Q: What does PBEsol give for the band of the O-H stretch of hydrogen-bonded OH bonded to Si (one mode per cell) at the reacting site before the step O-HfCl3* + N2H4 → O-HfCl2(NHNH2)* + HCl (earlier: HfCl4 binds at O-H and loses Cl as HCl) on OH-terminated α-cristobalite SiO2(101) with 4.9 single Si-OH groups per nm² (1.6 nm² cell)?
A: The mean length of the bonds involved in the stretch is 0.985 Å.